DFT results

| crystal | case | method | remark | core-level Br 3d5/2 binding energy (from the Fermi level, calibrated to one measured line) [eV] |
|---|---|---|---|---|
| Ru(0001) surface with a 1/4 ML p(2×2) oxygen adlayer in hcp hollow sites | Br atom (in Br3Ti; bonded to Ti, and to Ru of the surface) of reacted TiBr4 (split into Br3Ti (on O and Ru) and Br (on Ru)), coverage 0.99 × 10¹⁴ cm⁻² | r2SCAN ΔSCF on r2SCAN+rVV10 geometries | its lab check passed, but had no case like this; other products may be lower | 68.97 |